Computed values

Formula & Symmetry & Functional & Result \\
\hline
Na3Mn2TaSe6 & C2/m & DFT (r2SCAN) & mean Na Bader volume 9.4 Å^3; mean Mn Bader volume 12.5 Å^3; mean Ta Bader volume 13.5 Å^3; mean Se Bader volume 33.4 Å^3 \\
CaLaTi2O6 & Pc & r2SCAN+U & net magnetic moment μ 0.10 Bohr magnetons per atom \\
BiSnMoO6 & P4_2nm & r2SCAN+U shifted to the HSE06 gap & computed energy difference ΔE (absorption onset minus band gap) 0.25 eV; direct absorption onset at α = 10 μm⁻¹ 2.18 eV; α at 589 nm (direct transitions only) 8.2 per μm; photovoltaic efficiency limit of a 0.5 μm film from direct optical transitions 19.9 % \\
C18H14Cl2N2Zn & P-1 & r2SCAN+rVV10 & m*_DOS (electrons) 7.3 m₀; effective density of states at the conduction band edge at 300 K 4.9e+20 cm^-3; ΔE to next CB 0.00 eV; m_h* 10 m₀; density-of-states mass m_d* for holes 8.7 m₀; effective density of states in the valence band at 300 K 6.4e+20 cm^-3 \\